Simulation summary

We ran DFT-r2SCAN on W3Re3Be2Si [P-62m] and found that its magnetic moment per atom is 0.00 Bohr magnetons per atom.
We ran DFT-r2SCAN on Mg3B2N4 [Ccce] and found that its magnetic moment per atom is 0.00 Bohr magnetons per atom.
We ran DFT-PBE on MgAlB4 [P6/mmm] and found that its magnetic moment per atom is 0.00 Bohr magnetons per atom.
We ran DFT-r2SCAN on KCaAs [P6_3/mmc] and found that its magnetic moment per atom is 0.00 Bohr magnetons per atom.
When NaBaYWO6 [F-43m] is calculated with DFT-HSE06, the magnetic moment per atom is 0.00 Bohr magnetons per atom.
We ran DFT-r2SCAN on GdOF [P63/m] (remark: the magnetic order is undecided) and found that its magnetic moment per atom is 0.00 Bohr magnetons per atom.
When GdPt2Ge2 [C2/m] is calculated with DFT-r2SCAN, the magnetic moment per atom is 0.00 Bohr magnetons per atom.
We ran r2SCAN+U+rVV10 on Cs3CoO3I [P2_1/m] and found that its magnetic moment per atom is 0.00 Bohr magnetons per atom.
We ran DFT-PBE on OsRe2S4Cl2 [C2/m] and found that its magnetic moment per atom is 0.00 Bohr magnetons per atom.
We ran DFT-r2SCAN on Ca3GdSb3 [P2_13] and found that its magnetic moment per atom is 0.00 Bohr magnetons per atom.
When Na2ZnH4 [Cmcm] is calculated with DFT-r2SCAN, the magnetic moment per atom is 0.00 Bohr magnetons per atom.
We ran DFT-PBE on NaB3O5 [P21] and found that its magnetic moment per atom is 0.00 Bohr magnetons per atom.
When ZrFe4Pt [F-43m] is calculated with DFT-r2SCAN, the magnetic moment per atom is 1.63 Bohr magnetons per atom.
We ran r2SCAN+rVV10 on TlBiO2 [C2/c] and found that its magnetic moment per atom is 0.00 Bohr magnetons per atom.
When ScTi3N5 [Cm] is calculated with r2SCAN+rVV10, the magnetic moment per atom is 0.00 Bohr magnetons per atom.
We ran DFT-r2SCAN on Ca4CoO5 [P2_1/m] and found that its magnetic moment per atom is 0.00 Bohr magnetons per atom.